DFT results

| Formula | Symmetry | Method | Remark | ΔH<sub>mix</sub> relative to TiC (Fm-3m) and TiSi (Fm-3m) [meV atom⁻¹] |
|---|---|---|---|---|
| CSiTi<sub>2</sub> | P4/mmm, tetragonal | DFT (r2SCAN) | doubtful: the cell and its end members may not have kept one structure | 446.5 |